Simulation summary

Within ωB97M-V/SMD//B3LYP-D4, the first-formed intermediate in the aqueous reaction of NH2O⁻ with the SiGe model cluster Ge(OH)3-SiH3 that breaks the germanium–silicon bond (3 further explicit waters, etchant at 1 mol/L, associative path; at this point: adduct) is found to have a Ge(central)–Si(leaving) Wiberg index of 0.89, an IAO atomic charge at the Ge centre of 1.30 e and a leaving Si atom charge (IAO) of 0.36 e.

the first transition state in the aqueous oxidation of the Ge-Si bond of GeH2(OH)-SiH3 (a cluster model of SiGe) by H2O2 with HCl (3 further explicit waters, etchant at 1 mol/L, its parts already together, multistep oxidation; at this point: Si-O forms and H transfer) was studied in ωB97M-V/SMD//B3LYP-D4, where its Ge(central)–Si(leaving) Wiberg index equals 0.73, its IAO atomic charge at the Ge centre equals 0.47 e and its leaving Si atom charge (IAO) equals 0.67 e.

Within ωB97M-V/SMD//B3LYP-D4, the intermediate in the aqueous oxidation of the Ge-Si bond of Ge(SiH3)(OH)F-SiH3 (a cluster model of SiGe) by peracetic acid (3 further explicit waters, etchant at 1 mol/L, multistep oxidation; at this point: with the bond whole) is found to have a Ge(central)–Si(leaving) Wiberg index of 0.45, an IAO atomic charge at the Ge centre of 0.64 e and a leaving Si atom charge (IAO) of 0.80 e.

Within ωB97M-V/SMD//B3LYP-D4, the second transition state in the aqueous oxidation of the Ge-Si bond of Ge(OH)2-Si on an edge of a ten-atom cage cut from silicon and capped with H, as on a (100) face, with Si elsewhere (a cluster model of SiGe) by H2O2 (3 further explicit waters, etchant at 1 mol/L, multistep oxidation; at this point: Ge-Si breaks and H transfer) is found to have a Ge(central)–Si(leaving) Wiberg index of 0.36, an IAO atomic charge at the Ge centre of 0.54 e and a leaving Si atom charge (IAO) of 0.55 e.

Within ωB97M-V/SMD//B3LYP-D4, the intermediate in the aqueous oxidation of the Ge-Si bond of Ge(OH)-Si at a corner of a ten-atom cage cut from silicon and capped with H, as on a (111) face, with Si elsewhere (a cluster model of SiGe) by HO2⁻ (3 further explicit waters, etchant at 1 mol/L, multistep oxidation; at this point: with the bond whole) is found to have a Ge(central)–Si(leaving) Wiberg index of 0.89, an IAO atomic charge at the Ge centre of 0.25 e and a leaving Si atom charge (IAO) of 0.58 e.